Simulation summary

CuMgCa in No. 14, substitutional Li impurity at the Mg site, site fraction 1/8 by DFT-HSE06 → substitution energy 0.2 eV
SnCr4S8 in No. 216 by TM → density of states within about 0.4 eV of the Fermi level 0.542 states/eV per atom, spin polarisation near the Fermi level -27.68 %, largest spin moment on one atom 1.115 μB
Y3GeTe2 in C2/m, (010) surface, 19.0 Å film by DFT-r2SCAN → surface energy 1.4 J/m²
ZnNi2Y3 in No. 123, (101) face, 12.9 Å thick layer by DFT-PBEsol → surface energy 1.5 J/m²
GaCu2Y2 in No. 15, (010) face, 10.8 Å thick layer by DFT-PBEsol → density of states within about 0.2 eV of the Fermi level 0.839 states/eV per atom
MgRhCoSi in F-43m, (110) surface, 8.2 Å film by r2SCAN+rVV10 (remark: doubtful: it includes the strain energy of another functional's geometry) → surface energy 1.9 J/m²
ScTeSe4 in No. 12 by r2SCAN+rVV10 (remark: doubtful: it includes the strain energy of another functional's geometry) → energy of formation -0.7 eV per atom
Lu3YLa2O9 in No. 156 by DFT-PBEsol → static permittivity 22
Zn2InSb2 in P-3m1, (11-20) surface, 8.6 Å film by DFT-PBEsol → density of states within about 0.2 eV of the Fermi level 0.371 states/eV per atom
RhNi3 in I4/mmm, (100) surface, 7.1 Å film by vdW-DF2 → work function 5.4 eV
Cu4Pt2La3 in No. 12, (001) face, 8.0 Å thick layer by DFT-r2SCAN → mean distance to the nearest neighbour 2.687 Å, distance between the film's outermost nuclei 5.961 Å, shortest distance between two atoms 2.445 Å
CoRhMnSi in No. 216, (110) face, 4.1 Å thick layer by DFT-HSE06 → net moment 1.5 μB per atom
WSTe, substitutional In impurity at the W site (6-fold site) in a sheet, site fraction 1/12 by DFT (LDA) (remark: doubtful) → net spin moment of the cell 0.220 μB, largest spin moment on one atom 0.044 μB
CrB-type YGe in No. 63, (100) face, 4.2 Å thick layer by DFT-r2SCAN → surface energy 1.5 J/m²
Zn2Hg2S3Se in No. 6, neutral Zn vacancy defect (next to 3 S and 1 Se), supercell of 32 atoms by WC (remark: doubtful) → net spin moment of the cell 0.125 μB, largest spin moment on one atom 0.026 μB
BeCu2I4 in I-42m by SevenNet-0 (machine-learned potential) → elastic constant C44 15.07 GPa, Poisson's ratio (Hill average) 0.290, longitudinal speed of sound in a polycrystal 2.591 km/s, transverse speed of sound in a polycrystal 1.409 km/s, elastic Debye temperature 150.3 K
TiHf2Se2Te4, substitutional Br impurity at the Te site (next to 3 Hf) in a sheet, site fraction 1/12 by DFT-r2SCAN (remark: doubtful) → density of states within about 0.4 eV of the Fermi level 0.333 states/eV per atom
ordered GaP0.5Sb0.5 in No. 122, (110) face, 12.3 Å thick layer by PBEsol+D3(BJ) → electron affinity 4.0 eV
Ag2CaTeSe4 in No. 74, neutral Ag vacancy defect (site 2 of 2), supercell of 32 atoms by DFT-HSE06 → density of states within about 0.4 eV of the Fermi level 0.367 states/eV per atom
AlFeGe in No. 129, (001) face, 16.4 Å thick layer by DFT-r2SCAN → density of states within about 0.2 eV of the Fermi level 0.481 states/eV per atom
FeCo4Ni2 in R3m, (11-20) surface, 3.7 Å film by DFT-PBEsol → net moment 1.6 μB per atom
Ga20AlIr6Sc3 in No. 5 by DFT-HSE06 → density of states within about 0.4 eV of the Fermi level 0.355 states/eV per atom
ScLaO2S in No. 63 by DFT-HSE06 → energy of formation -3.2 eV per atom
ordered Hf0.5Zr0.5Si2 in No. 2 by rSCAN → density of states within about 0.4 eV of the Fermi level 0.270 states/eV per atom